Computed values

At the DFT-HSE06 level, a substitutional F impurity at the Se site (FSe) in cristobalite-like germanium diselenide in I-42d shows a nearest-neighbour F–Ge distance, charge state -3 of 1.76 angstrom and a displacement of F from the lattice site in charge state -3 of 1.15 angstrom.